Computed values

InGaZnO4 (space group P2/m, #10), O self-interstitial, Ga and Zn ordered in rows, charge +1, spin 1/2, about Cs symmetry, nucleus: O with 1 O at 1.31 Å, 1 Ga at 2.04 Å and 1 In at 2.31 Å, part of the defect and with the most spin / hybrid DFT (HSE06) (remark: the state is in doubt) / smallest-magnitude principal value of the ¹⁷O hyperfine tensor: 40.9 MHz / intermediate-magnitude principal value of the ¹⁷O hyperfine tensor: 44.4 MHz / principal component of A(¹⁷O) with the largest absolute value: -213 MHz / A_iso^core(¹⁷O): 70.8 MHz
a 5-atom Rh cluster on bare rutile TiO2(110), unreacted with the surface / DFT-PBEsol (remark: the same calculation in r2SCAN+rVV10 missed its lab check; depends on the slab's thickness) / energy of the heaped or upright form less the flat-lying form: -0.97 eV
reaction Mo((CH3)3CN)2* + O* → Mo(CH3C(CH2)(CH3)N)((CH3)3CN)* + OH* on Mo(111) / RPBE//rev-vdW-DF2 / activation energy relative to the separately adsorbed reactants: 0.94 eV
dried a-SiO2 slab with a free OH coverage of 1.4 nm⁻² and strained Si exposed at the surface, C atom (in C5H13AlO; bonded to H, O and 2 C) of reacted AlMe2(OiPr) (inserted into a surface Si-O bond), adsorbate coverage of 0.69 per nm² / PBEsol ΔSCF on r2SCAN+rVV10 geometries (remark: not checked against measurements; one small patch, and a learned potential made the glass; the surface is metastable, as it has a lower form; other products may be lower) / C 1s binding energy shift relative to C bonded to H, O and 2 C in gas-phase AlMe2(OiPr): 1.23 eV
ruthenium (0001) surface with an ordered (2×2) oxygen adlayer in hcp hollows at 1/4 monolayer coverage, reaction Ru(dmbd)(CO)3 → C9H9O3Ru* + H* (by C-H scission, on the surface's metal atoms; Ru(dmbd)(CO)3 = tricarbonyl(2,3-dimethylbutadiene)ruthenium), 1.01 nm² supercell / rev-vdW-DF2//r2SCAN+rVV10 (remark: r2SCAN+rVV10 missed its lab check on barriers) / energy barrier with respect to the adsorbed state: 1.69 eV / transition-state energy referenced to the reactants at infinite separation: -1.40 eV
gas-phase dissociation Zn(OtBu) → Zn + OtBu / CCSD(T)//ωB97X-D3(BJ) (remark: not checked against measurements) / ΔE_diss(0 K): 1.49 eV
WSi2 (space group I4/mmm, #139), diffusion of interstitial Ti / DFT (r2SCAN) (remark: not checked against measurements) / Em in the (001) plane: 1.15 eV / upper limit on the migration energy for diffusion in all three dimensions: 3.38 eV
the reaction CH2* → CH* + H* on Ir(111) precovered with 3.9 C per nm², 1.03 nm² cell / rev-vdW-DF2 (remark: not checked against measurements; an adsorbed state may be short-lived; the layer rearranges into a lower form than its reference; the search may have missed a lower arrangement of the layer) / energy of reaction with all species adsorbed separately: -0.43 eV
Si, N interstitial complexed with a substitutional Sb dopant, charge +2, Cs symmetry, local vibrational mode: the highest of 2, mainly a stretch of Si-N / RPBE at r2SCAN's lattice / harmonic vibrational frequency (64-site supercell, single k-point): 853 cm-1
NiAl (space group Pm-3m, #221), ledge along [1-10] on the (110)-oriented surface, unreconstructed single-layer step, vicinal (2 2 -1) surface, terrace width 5.7 Å, most stable edge termination in PBEsol at mid-range chemical potentials, lowest-coordinated atom 7-fold Al, excess of 0.5 Al atoms per period relative to bulk plus terraces / RPBE on rescaled PBEsol geometries (remark: such dipoles came out smaller than the few measured ones) / step dipole per period along the edge (positive values lower the work function): 0.183 D
amorphous ternary oxide containing gallium and zinc in a mole ratio of 1 to 2, O atom (neighbours Ga at 1.84 Å (which has 4 O), Zn at 1.87 Å (4 O), Zn at 1.99 Å (4 O); 2.63 Å from the defect) at an O vacancy (charge +2; the missing O was bonded to 1 Ga and 2 Zn; nearest metals Zn at 2.1 Å, Ga at 2.5 Å, Zn at 2.5 Å, Ga at 2.6 Å and Ga at 3.7 Å) / HSE06 on r2SCAN geometries (remark: such values missed their lab check; a learned potential made the glass) / ¹⁷O quadrupole coupling constant (C_Q): 5.47 MHz / quadrupole asymmetry parameter η: 0.44
gaseous AsCl2(OtBu), name: (tert-butoxy)dichloroarsine / ωB97M-V//ωB97X-D3(BJ) (remark: not checked against measurements; the ion is at best metastable) / adiabatic ionization energy: 9.54 eV
6.25 cat.% Y-doped monoclinic (P21/c) ZrO2 with charge-compensating vacancies on 1.56% of the oxygen sites and the dopants filling consecutive cation planes perpendicular to the c axis of the polar phase, unstrained Zr30Y2O63 supercell / DFT (LDA) / shortest lattice parameter of the pseudocubic cell: 5.116 Å / intermediate pseudocubic lattice parameter: 5.186 Å / maximum pseudocubic lattice parameter: 5.265 Å
PSG with a cation fraction P/(P + Si) of 1/9 (model Si32P4O74), reaction Si-O + HBr → Si-Br + H-O of one molecule with one Si-O bond, one representative site, d(Si–O) = 1.61 Å, ∠Si–O–Si = 158°, attacked Si bound to 4 O, leaving O to 2 Si / rev-vdW-DF2 on r2SCAN+rVV10 geometries (remark: not checked against measurements; the glass is a bond-switching model) / initial-state energy (molecule next to the bond) referenced to the free gas and the bare glass: -0.09 eV
a-Si3N4 with 4.3 F/nm² and 4.3 NH/nm², reaction F* + HfCl4 → Cl* + HfFCl3, 1.16 nm² surface unit cell, gas-phase pressure of 10 Pa / transition-state theory on HSE06-D3(BJ)//r2SCAN+rVV10 (remark: r2SCAN+rVV10 missed its lab check on sticking probabilities; its edge-sharing tetrahedra may be unusually reactive; one patch of a glass that a learned potential made; the slab has a lower form) / lg(r_net / s⁻¹) per site, competing pathways excluded, T = 150 °C: -1.7 / lg(r_net / s⁻¹) per site, competing pathways excluded, T = 250 °C: -1.4 / lg(r_net / s⁻¹) per site, competing pathways excluded, T = 350 °C: -1.3 / lg(r_net / s⁻¹) per site, competing pathways excluded, T = 450 °C: -1.2
Si–Si hydrolysis of Si(SiH3)(OH)2-SiH3 (silicon cluster model, aqueous, H3PO4-assisted), direct reaction in 1 M etchant without forming an adduct, 3 extra explicit solvent waters / ωB97M-V/SMD//B3LYP-D4 (remark: this method missed its lab check) / electronic part (gas phase) of the Gibbs activation barrier at 25 °C: 17.1 kJ/mol / continuum solvation component of the Gibbs free energy barrier at 25 °C: 19.8 kJ/mol / zero-point energy contribution to the Gibbs free energy of activation at 25 °C: 2.4 kJ/mol / thermal enthalpy contribution to the Gibbs free energy of activation at 25 °C: -1.2 kJ/mol / entropy correction (-TΔS) to the Gibbs activation energy at 25 °C: 55.4 kJ/mol